Within r²SCAN, Pt2NiAl (Cmmm) is found to have a G-modulus of 91.9 GPa, an elastic modulus of 242 GPa, a Poisson's coefficient ν of 0.32, a calculated density of 14.5 g/cm^3, an incompressibility K of 221 GPa and a Ranganathan–Ostoja-Starzewski anisotropy index of 0.76.

Within HSE06, C8H2Ag5N5O9 (P-1) is found to have a calculated electronic band gap of 2.78 eV.

Ca4Pt3Au (P4/mmm) was studied in r²SCAN, where its reflectance at 450 nm equals 57 %, its reflectance at 550 nm equals 68 %, its reflectance at 633 nm equals 72 % and its reflectance at 650 nm equals 71 %.

Ti5AgZn6 (Immm) was studied in r²SCAN, where its g(E_F) equals 0.53 per eV per atom.

Within r²SCAN, La2Ir3AlSi4 (P-4m2) is found to have a hyperbolic bandwidth of 0.00 eV and an interband ε_2 averaged over 800–2500 nm of 33.

BaPtSb (I41md) was studied in r2SCAN+rVV10, where its ratio of absorption cross-section to particle volume for a small sphere suspended in water at wavelengths of 400 to 700 nm equals 21 μm²/μm³ and its ratio of absorption cross-section to particle volume for a small sphere suspended in water at wavelengths of 700 to 1350 nm equals 8.5 μm²/μm³.

Within r²SCAN, VRu2Zn (Fm-3m) is found to have an E_f of -0.29 eV atom⁻¹.

Within r²SCAN, sodium zinc phosphate (NaZnPO4) (P21/c) is found to have a m_e* of 0.50 mₑ.

AgC4O2Br2 (P21/c) was studied in r2SCAN + SOC, where its SOC-induced valence-band spin splitting equals 0.00 meV, its linear-in-k valence-band spin-splitting parameter equals 0.00 eV Å, its CB spin splitting equals 0.00 meV and its spin-splitting strength α in the conduction band equals 0.00 eV Å.

Within r²SCAN, V5W2Al (I4/mmm) (remark: metallic, and in good metals electrons carry most of the heat) is found to have a B/G of 2.36, a P-wave velocity V_P of 5.97 km s⁻¹, a speed of sound (transverse waves) of 3.11 km s⁻¹, a mean sound velocity v_m of 3.48 km s⁻¹, a Debye temperature (Θ_D) of 429 K and a minimum lattice thermal conductivity of 1.2 W/mK.

Within r²SCAN, La7Ru2Ge2 (Imm2) is found to have a λ at the reflectance dip of 480 nm and a dip reflectivity R_dip of 52 %.

Lu2MnTiO6 (P21/c) was studied in r2SCAN+U, where its net magnetic moment μ equals 0.00 μ_B/atom.

CrGeON (P4/nmm) was studied in r2SCAN+rVV10, where its Ge quadrupolar coupling magnitude equals 49.8 MHz, its highest ν_NQR(Ge) equals 8.29 MHz, its O-site V_zz equals -0.87 ×10²¹ V/m², its asymmetry parameter η of the O EFG tensor equals 0.00, its O quadrupolar coupling magnitude equals 0.537 MHz and its highest ν_NQR(O) equals 0.161 MHz.

C8H12CdN6O4S2 (P21/c) was studied in r2SCAN+rVV10, where its average volume of cadmium atoms by Bader partitioning equals 15.5 Å3, its average volume of carbon atoms by Bader partitioning equals 8.9 Å3, its average volume of oxygen atoms by Bader partitioning equals 19.0 Å3, its average volume of nitrogen atoms by Bader partitioning equals 19.9 Å3, its average volume of hydrogen atoms by Bader partitioning equals 2.2 Å3 and its average volume of sulfur atoms by Bader partitioning equals 30.2 Å3.

Within r²SCAN, AlTi2V2S8 (Imm2) is found to have a barycentre of the filled part of the S 3p band referenced to the valence band edge E_v of -3.44 eV.

Within r2SCAN+rVV10, Ba2Ag4SnBi3 (P-4m2) is found to have a Ba-site V_zz of 2.65 ×10²¹ V/m², an asymmetry parameter η of the Ba EFG tensor of 0.63, a Ba quadrupolar coupling magnitude of 15.1 MHz, a highest ν_NQR(Ba) of 8.06 MHz, a Sn-site V_zz of -21.8 ×10²¹ V/m² and an asymmetry parameter η of the Sn EFG tensor of 0.00.

YPt2Zn3 (Immm) was studied in r²SCAN, where its reflectance at 450 nm equals 52 %, its reflectance at 550 nm equals 54 %, its reflectance at 633 nm equals 64 % and its reflectance at 650 nm equals 64 %.

FeGa2Se4 (P-42m) was studied in r2SCAN shifted to the HSE06 gap, where its ordinary refractive index at 589 nm equals 2.91 and its refractive index along the c axis at 589 nm equals 2.94.

Within r²SCAN, Y2NiPdC (P4/mmm) is found to have a hyperbolic bandwidth of 0.00 eV and an interband ε_2 averaged over 800–2500 nm of 20.

Mg2NiCr3S8 (R-3m) was studied in r²SCAN, where its magnetization equals 0.36 T and its spin polarization at the Fermi level equals -100 %.

Within r2SCAN+rVV10, K3ScSb2Se6 (C2/m) is found to have an E_hull of 13 meV atom⁻¹, an E_coh of 3.56 eV atom⁻¹, a calculated density of 4.38 g/cm^3 and a heat of formation with spin-orbit effects included of -1.154 eV atom⁻¹.

Ag2TeO5 (Cc) was studied in r2SCAN shifted to the HSE06 gap, where its refractive index n_b at 589 nm equals 2.18, its n at 589 nm along the indicatrix axis 21° from the crystallographic c axis equals 1.77 and its refractive index at 589 nm in a direction 53° from the a axis equals 2.90.

Rb2GdF6 (P-62m) was studied in r²SCAN, where its Rb-site V_zz equals 5.83 ×10²¹ V/m², its asymmetry parameter η of the Rb EFG tensor equals 0.00, its Rb quadrupolar coupling magnitude equals 18.8 MHz, its highest ν_NQR(Rb) equals 9.41 MHz, its Gd-site V_zz equals -3.31 ×10²¹ V/m² and its asymmetry parameter η of the Gd EFG tensor equals 0.00.

Within r²SCAN, Mg3Rh3Sn (R-3m) is found to have a g(E_F) of 0.15 per eV per atom.

Within r²SCAN, Mg4Pd2AgAu (R-3m) is found to have a product of resistivity and electron mean free path along the least favourable axis of 9.89 ×10⁻¹⁶ Ω m².

Within r²SCAN, V3NiIr2Ga2Al (Amm2) is found to have a product of resistivity and electron mean free path along the least favourable axis of 58.5 ×10⁻¹⁶ Ω m².

Li3NdBi2S6 (C2/m) was studied in r²SCAN (remark: 4f levels left out), where its E_hull equals 7 meV atom⁻¹, its calculated density equals 4.92 g/cm^3 and its heat of formation with spin-orbit effects included equals -1.199 eV atom⁻¹.

Within r2SCAN shifted to the HSE06 gap, KSrPuO4 (Cm) is found to have a photon energy hν at the 1 per micron onset of direct absorption of 3.05 eV, a calculated offset of the absorption onset above the band gap of 0.24 eV, a photon energy hν at the 10 per micron onset of direct absorption of 4.78 eV, an α at 589 nm (direct transitions only) of 0.00 per μm and a limiting efficiency of a 0.5-micrometre-thick solar cell based on the direct absorption spectrum of 3.2 %.

TlUVO6 (C2) was studied in r2SCAN + SOC, where its r2SCAN E_g w/ SOC equals 2.07 eV.

NaTl3Pa2S6 (C2/m) was studied in r2SCAN+rVV10, where its size of the spin moment per protactinium atom with spin-orbit interaction included equals 0.63 Bohr magnetons.

Within r2SCAN+rVV10, Ba3GeSe5 (Pnma) is found to have a m_e* of 0.92 mₑ.

Hf3RhSi3 (Cmcm) was studied in r²SCAN, where its plasma energy equals 2.75 eV, its root-mean-square Fermi velocity equals 4.38 ×10⁵ m/s, its ρλ equals 29.2 ×10⁻¹⁶ Ω m², its ω_p,min equals 2.10 eV, its maximum plasma frequency equals 3.59 eV and its resistivity–mean free path product along the best axis equals 17.4 ×10⁻¹⁶ Ω m².